DFT results

At the MEAM (force field) level, CoFe (P-6m2) (+2% uniaxial strain along [0001], other dimensions held) shows an energy relative to the unstrained structure of 5.347 meV/atom and a σ (uniaxial, tension positive) of 7.295 GPa.
According to PET-OMAD-S (machine-learned potential), ordered In<sub>0.25</sub>Ga<sub>0.25</sub>Al<sub>0.5</sub>N (P3m1) (+0.5% uniaxial strain along [1-100]) has an energy relative to the unstrained structure of 0.201 meV/atom and a σ (uniaxial, tension positive) of 1.135 GPa.
At the DFT (PBE) level, β-quartz SiO<sub>2</sub> (+0.5% biaxial strain in the (0001) plane) shows an energy relative to the unstrained structure of 0.324 meV/atom and a half-trace of the in-plane stress tensor (compression negative) of 0.743 GPa.
At the Stillinger-Weber (force field) level, cubic ZnTe (-4.5% uniaxial strain along [110], other dimensions held) shows an energy relative to the unstrained structure of 16.74 meV/atom and a σ (uniaxial, tension positive) of -4.954 GPa.
At the SevenNet-0 (machine-learned potential) level, RuNiGe4 (R-3m) (+3% biaxial strain in the (11-20) plane, other dimensions held) shows an energy relative to the unstrained structure of 21.13 meV/atom and a half-trace of the in-plane stress tensor (compression negative) of 6.239 GPa.
According to PET-OMat-S+D3(BJ) (machine-learned potential), Rb2AgInCl6 double perovskite (Fm-3m) (-1.5% biaxial strain in the (001) plane, other dimensions held) has an energy relative to the unstrained structure of 2.924 meV/atom and a half-trace of the in-plane stress tensor (compression negative) of -1.190 GPa.
According to PET-OMAD-S (machine-learned potential), zinc-blende AlAs (-4.5% biaxial strain in the (110) plane, other dimensions held) has an energy relative to the unstrained structure of 52.13 meV/atom and a half-trace of the in-plane stress tensor (compression negative) of -8.882 GPa.
According to DFT (PBE), Bi<sub>7</sub>As<sub>3</sub> (Cm) (-1% biaxial strain in the (010) plane) has an energy relative to the unstrained structure of 1.565 meV/atom and a half-trace of the in-plane stress tensor (compression negative) of -0.537 GPa.
According to PET-OMat-S (machine-learned potential), Pb<sub>3</sub>WO<sub>5</sub>BrCl (Cmcm) (-2% biaxial strain in the (010) plane) has an energy relative to the unstrained structure of 4.541 meV/atom and a half-trace of the in-plane stress tensor (compression negative) of -1.786 GPa.
According to DFT (PBEsol), ordered InTe<sub>0.5</sub>S<sub>0.5</sub> (Fmmm) (+0.5% biaxial strain in the (001) plane) has an energy relative to the unstrained structure of 0.251 meV/atom and a half-trace of the in-plane stress tensor (compression negative) of 0.293 GPa.
At the PET-OMat-S (machine-learned potential) level, Ti<sub>3</sub>Mo<sub>3</sub>Al<sub>2</sub>C<sub>4</sub> (P3m1) (-1% biaxial strain in the (10-10) plane) shows an energy relative to the unstrained structure of 2.919 meV/atom and a half-trace of the in-plane stress tensor (compression negative) of -3.881 GPa.
At the DFT (PBE) level, γ-Cu<sub>5</sub>Zn<sub>8</sub> (+1% biaxial strain in the (001) plane) shows an energy relative to the unstrained structure of 1.350 meV/atom and a half-trace of the in-plane stress tensor (compression negative) of 1.835 GPa.
According to DFT-LDA, cubic LiI (-3% biaxial strain in the (001) plane) has an energy relative to the unstrained structure of 8.777 meV/atom and a half-trace of the in-plane stress tensor (compression negative) of -2.052 GPa.
At the PBE+D3(BJ) level, ZrPtSe<sub>4</sub> (P2/m) (-1.5% uniaxial strain along [100]) shows an energy relative to the unstrained structure of 0.648 meV/atom and a σ (uniaxial, tension positive) of -0.598 GPa.
According to GFN1-xTB (tight binding), ordered W<sub>0.5</sub>Mo<sub>0.5</sub>Se<sub>2</sub> (P-6m2) (+1.5% biaxial strain in the (0001) plane) has an energy relative to the unstrained structure of 4.768 meV/atom and a half-trace of the in-plane stress tensor (compression negative) of 2.540 GPa.
At the MACE-MPA-0+D3(BJ) (machine-learned potential) level, ZrCl<sub>4</sub> (P2/c) (-4.5% uniaxial strain along [010]) shows an energy relative to the unstrained structure of 3.744 meV/atom and a σ (uniaxial, tension positive) of -1.010 GPa.